Computed values

formula, space group, case, theory, remark, result
Mg₃CdO₄, "Pmn2₁, no. 31", "Cu_Cd, sublattice concentration 1/4", DD-PBE0, -, calculated HOMO-LUMO energy gap ΔE_HL 4.876 eV; total magnetic moment per cell 1 Bohr magnetons; maximum local spin moment 0.816 Bohr magnetons
WMo₂Cr, "F4̄3m, no. 216", "Sb_Cr, sublattice concentration 1/8", hybrid DFT (HSE06), "doubtful: a hybrid seldom loses a moment, so this one has probably kept a false state from its start", calculated HOMO-LUMO energy gap ΔE_HL 0.000 eV; total magnetic moment per cell 0.000 Bohr magnetons; maximum local spin moment 0.001 Bohr magnetons
Sr₂Au₂PAs, "P6̄m2, no. 187", "neutral V_Au (next to 3 P), 24-atom host supercell", DFT (r2SCAN), -, calculated HOMO-LUMO energy gap ΔE_HL 0.000 eV
TiMo₂Se₂Te₄, "P3m1, no. 156", -, DFT (r2SCAN), -, calculated HOMO-LUMO energy gap ΔE_HL 0.000 eV
Bi₂Sb₂S₃, "R3̄m, no. 166", -, rVV10, -, calculated HOMO-LUMO energy gap ΔE_HL 0.000 eV
Ag₂CdSnTe₄, "I4̄2m, no. 121", "Se_Te, sublattice concentration 1/16", DFT (r2SCAN), -, calculated HOMO-LUMO energy gap ΔE_HL 0.140 eV
lithium niobite, "P6₃/mmc, no. 194", -, GW (G₀W₀@HSE06), -, calculated HOMO-LUMO energy gap ΔE_HL 2.656 eV
MgAl₂Se₄, -, "Ge_Al in a sheet, sublattice concentration 1/8", HISS, -, calculated HOMO-LUMO energy gap ΔE_HL 0.000 eV
SbTe, "P3̄m1, no. 164", "S_Te (site 2 of 3), sublattice concentration 1/24", rev-vdW-DF2, -, calculated HOMO-LUMO energy gap ΔE_HL 0.000 eV
Ge₅Si₉C₂, "Pm, no. 6", "neutral Si_Ge (next to 2 Ge and 2 Si), 32-atom host supercell", hybrid DFT (HSE06), -, calculated HOMO-LUMO energy gap ΔE_HL 0.102 eV
sodium aluminum hexafluoride, "P2₁/c, no. 14", "Pb_Al, sublattice concentration 1/4", DD-r²SCANH, -, calculated HOMO-LUMO energy gap ΔE_HL 4.953 eV; total magnetic moment per cell 1 Bohr magnetons; maximum local spin moment 0.291 Bohr magnetons
RbK₂Bi, "P6̄m2, no. 187", "Na_K (next to 3 Bi and 6 K), sublattice concentration 1/12", BLYP, -, calculated HOMO-LUMO energy gap ΔE_HL 0.039 eV